Simulation summary

Q: What does Meep, on r2SCAN with the gap of HSE06 give for Mo2Ca3O7 (Cmc21, no. 36)?
A: The wire grid polarizer contrast ratio at 248 nm is 9.0 dB and the wire-grid transmittance T at λ = 248 nm is 71 %.

Q: What does Meep, on r2SCAN+U with the gap of HSE06 give for V2ScO6 (Cm, no. 8)?
A: The wire grid polarizer contrast ratio at 248 nm is 10.6 dB and the wire-grid transmittance T at λ = 248 nm is 69 %.

Q: What does an index that was given by hand give for Hg2AcO (P21/m, no. 11) (gap: HSE06, wavelength: 248, period: 100, width: 30, height: 150) (remark: with an index that was given by hand)?
A: The wire grid polarizer contrast ratio at 248 nm is 16.5 dB, the wire-grid transmittance T at λ = 248 nm is 41 %, the index of refraction of the film at 248 nm is 1.54 and the thin-film extinction coefficient (k) at λ = 248 nm is 1.46.

Task: estimate the Meep, on r2SCAN+U with the gap of HSE06 result for murdochite-type MnNi6O8.
Answer: wire grid polarizer contrast ratio at 248 nm 21.6 dB and wire-grid transmittance T at λ = 248 nm 43 %

Task: estimate the Meep, on r2SCAN result for Ag2LaSi2 (I4/mmm, no. 139).
Answer: wire grid polarizer contrast ratio at 248 nm 29.4 dB and wire-grid transmittance T at λ = 248 nm 45 %

Q: What does Meep, on r2SCAN give for Bi2Pd2Sr (P21/m, no. 11)?
A: The wire grid polarizer contrast ratio at 248 nm is 23.6 dB and the wire-grid transmittance T at λ = 248 nm is 44 %.

Task: estimate the Meep, on r2SCAN+rVV10 result for ullmannite-type PdSbS (P213).
Answer: wire grid polarizer contrast ratio at 248 nm 24.5 dB and wire-grid transmittance T at λ = 248 nm 44 %

Task: estimate the Meep, on r2SCAN with the gap of HSE06 result for ordered GeTe0.5S0.5 (R-3m, no. 166).
Answer: wire grid polarizer contrast ratio at 248 nm 18.4 dB and wire-grid transmittance T at λ = 248 nm 52 %

Task: estimate the Meep, on r2SCAN result for Ta2MnAl3 (R-3m).
Answer: wire grid polarizer contrast ratio at 248 nm 30.6 dB and wire-grid transmittance T at λ = 248 nm 45 %

Task: estimate the Meep, on r2SCAN+rVV10 result for Sn2LiTe3 (Immm, no. 71).
Answer: wire grid polarizer contrast ratio at 248 nm 17.2 dB and wire-grid transmittance T at λ = 248 nm 42 %

Q: What does Meep, on r2SCAN give for CrPt6Al (P4/mmm)?
A: The wire grid polarizer contrast ratio at 248 nm is 22.1 dB and the wire-grid transmittance T at λ = 248 nm is 46 %.

Task: estimate the Meep, on r2SCAN result for MnMgSi (P4/nmm, no. 129).
Answer: wire grid polarizer contrast ratio at 248 nm 31.9 dB and wire-grid transmittance T at λ = 248 nm 46 %